Within HSE06, C on O's site with added H near the interface of amorphous Al2O3 on amorphous InGaZn4O7 (0.3 Å into the amorphous Al2O3 from interface 1) (remark: one site in one model; one charge is only metastable; this method missed its lab check) is found to have a transition level above valence band of amorphous InGaZn4O7 (+1/0) of 3.01 eV.
interstitial C near the a-HfO2/a-InGaZn4O7 interface (1.1 Å into the amorphous InGaZn4O7 from interface 2, bonded to 3 O at charge +4, bonded to 1 In + 2 O at charge 0) was studied in TASK (remark: one site in one model; one charge is only metastable; the glass itself may hold the carrier; includes a wider rearrangement of the stack; the defect moves or rebonds away from this site; not converged with the cell's size; an unsure charge correction; its depth differs with its charge; the same calculation in HSE06 missed its lab check), where its transition level above valence band of amorphous InGaZn4O7 (+4/0) equals 2.43 eV.